Simulation summary

Calculations on an Ir-for-Ti substitution (IrTi) in tetragonal O3SrTi [I4/mcm, No. 140] (charge -1, atom: Ti with 6 O at 1.88 to 1.98 Å, 3.9 Å from the defect) with r2SCAN ΔSCF (remark: such values missed their lab check, which had only other elements) yield a Ti 2p binding energy shift with respect to the pristine bulk of -0.50 eV, a Ti 2p initial-state CLS vs. defect-free bulk of -0.17 eV and a final-state contribution to the Ti 2p core-level shift relative to the perfect crystal of -0.33 eV. Calculations on a Ti–Al defect pair (TiHf–AlSi) in zircon-type HfO4Si (charge -1, atom: Ti with 8 O at 1.89 to 2.29 Å, part of the defect) with PBEsol ΔSCF on r2SCAN geometries (remark: such values missed their lab check, which had only other elements) yield a ΔEB(Ti 2p) relative to Ti_Hf (q = 0) of -0.48 eV.